vacuum-separated HfO2 (001) slab containing 6 cation planes and constructed from the non-centrosymmetric orthorhombic structure (space group Pca2_1), polar axis c, with 3 H2O taken up on each face per 26 Å² cell, faces named by its polarization as cut by r²SCAN+rVV10 (remark: not checked against measurements; the film left that phase as it relaxed, and what it became depends on the search; some molecules are loosely bound and turn easily; sensitive to the arrangement of H) → vacuum-level shift on going from the negatively to the positively polarised face 0.88 eV